Calculated properties

We ran MACE-MPA-0 (machine-learned potential) on In2PbFeCl6 (R-3) and found that its stiffness matrix element C44 is 10.42 GPa, its Poisson's ratio (Hill) is 0.366, its longitudinal wave speed cL in a polycrystal is 2.998 km s⁻¹, its vt (polycrystal) is 1.379 km s⁻¹ and its Debye temperature from elastic constants is 149.9 K.
When Pb2Ge3C (P3m1) is calculated with MACE-MPA-0 (machine-learned potential), the stiffness matrix element C44 is 5.99 GPa, the Poisson's ratio (Hill) is 0.362, the longitudinal wave speed cL in a polycrystal is 2.807 km s⁻¹, the vt (polycrystal) is 1.304 km s⁻¹ and the Debye temperature from elastic constants is 150.0 K.
When ZnAl₂SnO₆ (R3, no. 146) (R3-type order, 77% pairs of dissimilar atoms) is calculated with SevenNet-l3i5 (machine-learned potential), the stiffness matrix element C44 is 63.94 GPa, the ω_max(Γ) of the simulation cell is 710.9 cm-1, the E − E(R3 order, 100% unlike pairs) is 1.694 meV per atom, the Poisson's ratio (Hill) is 0.309, the longitudinal wave speed cL in a polycrystal is 7.340 km s⁻¹ and the vt (polycrystal) is 3.859 km s⁻¹.
We ran r2SCAN on CaZnSb₂ (I4/mmm, no. 139) and found that its stiffness matrix element C44 is 16.27 GPa, its Poisson's ratio (Hill) is 0.266, its longitudinal wave speed cL in a polycrystal is 3.712 km s⁻¹, its vt (polycrystal) is 2.095 km s⁻¹ and its Debye temperature from elastic constants is 234.7 K.
When ordered Cd₀.₇₅Mg₀.₂₅S₀.₇₅Se₀.₂₅ (P4/mmm, no. 123) is calculated with PET-MAD-S 1.6 (machine-learned potential), the stiffness matrix element C44 is 37.48 GPa, the Poisson's ratio (Hill) is 0.287, the longitudinal wave speed cL in a polycrystal is 4.825 km s⁻¹, the vt (polycrystal) is 2.636 km s⁻¹ and the Debye temperature from elastic constants is 320.4 K.
We ran PET-OMAD-S (machine-learned potential) on K₂CdSnCl₆ (R3, no. 146) and found that its stiffness matrix element C44 is 9.49 GPa, its Poisson's ratio (Hill) is 0.371, its longitudinal wave speed cL in a polycrystal is 3.533 km s⁻¹, its vt (polycrystal) is 1.602 km s⁻¹ and its Debye temperature from elastic constants is 175.1 K.
We ran MACE-MPA-0 (machine-learned potential) on NiAl₇ (I4/mmm, no. 139) and found that its stiffness matrix element C44 is 23.70 GPa, its Poisson's ratio (Hill) is 0.378, its longitudinal wave speed cL in a polycrystal is 6.298 km s⁻¹, its vt (polycrystal) is 2.787 km s⁻¹ and its Debye temperature from elastic constants is 377.2 K.
We ran MACE-MPA-0 (machine-learned potential) on SrIr2O6 (P-31m) and found that its stiffness matrix element C44 is 26.31 GPa, its Poisson's ratio (Hill) is 0.339, its longitudinal wave speed cL in a polycrystal is 4.138 km s⁻¹, its vt (polycrystal) is 2.045 km s⁻¹ and its Debye temperature from elastic constants is 279.4 K.
When TiFe₄Ir (F4̄3m, no. 216) is calculated with r2SCAN (remark: doubtful), the stiffness matrix element C44 is 103.2 GPa, the maximum site-projected spin moment is 2.714 μB, the orbital magnetic moment μL of the most magnetic species is 0.083 μB, the Poisson's ratio (Hill) is 0.296, the longitudinal wave speed cL in a polycrystal is 5.562 km s⁻¹ and the vt (polycrystal) is 2.994 km s⁻¹.
When Cs₂La₂Bi₂S (I4/mmm, no. 139) is calculated with PET-MAD-S 1.6 (machine-learned potential), the stiffness matrix element C44 is 5.92 GPa, the Poisson's ratio (Hill) is 0.271, the longitudinal wave speed cL in a polycrystal is 2.680 km s⁻¹, the vt (polycrystal) is 1.502 km s⁻¹ and the Debye temperature from elastic constants is 140.7 K.
We ran PBEsol on MgNbNi₂ (Fm3̄m, no. 225) and found that its stiffness matrix element C44 is 76.74 GPa, its Poisson's ratio (Hill) is 0.335, its longitudinal wave speed cL in a polycrystal is 5.811 km s⁻¹, its vt (polycrystal) is 2.895 km s⁻¹ and its Debye temperature from elastic constants is 404.3 K.
We ran SevenNet-l3i5 (machine-learned potential) on ZnIrH6 (R-3) (remark: doubtful: it relaxed to a cell whose proportions differ from the given one's by over 8%) and found that its stiffness matrix element C44 is 14.86 GPa, its Poisson's ratio (Hill) is 0.260, its longitudinal wave speed cL in a polycrystal is 3.084 km s⁻¹, its vt (polycrystal) is 1.756 km s⁻¹ and its Debye temperature from elastic constants is 267.0 K.
When Fe3Pt2 (P-3m1) is calculated with EAM (force field), the stiffness matrix element C44 is 29.21 GPa, the Poisson's ratio (Hill) is 0.400, the longitudinal wave speed cL in a polycrystal is 4.465 km s⁻¹, the vt (polycrystal) is 1.820 km s⁻¹ and the Debye temperature from elastic constants is 256.1 K.
We ran PET-OMat-S (machine-learned potential) on Pt5CuAl4 (P4/mmm) (remark: doubtful: the cell is unstable against strain in DFT) and found that its stiffness matrix element C44 is 70.59 GPa and its Poisson's ratio (Hill) is 0.398.
When ordered Ca₃Si₀.₅Ge₀.₅O (P4/mmm, no. 123) is calculated with SevenNet-l3i5 (machine-learned potential), the stiffness matrix element C44 is 37.89 GPa, the Poisson's ratio (Hill) is 0.271, the longitudinal wave speed cL in a polycrystal is 6.415 km s⁻¹, the vt (polycrystal) is 3.598 km s⁻¹ and the Debye temperature from elastic constants is 431.0 K.
When HgB₂GeO₆ (R3̄, no. 148) is calculated with MACE-MPA-0 (machine-learned potential), the stiffness matrix element C44 is 17.07 GPa, the Poisson's ratio (Hill) is 0.359, the longitudinal wave speed cL in a polycrystal is 5.413 km s⁻¹, the vt (polycrystal) is 2.541 km s⁻¹ and the Debye temperature from elastic constants is 389.5 K.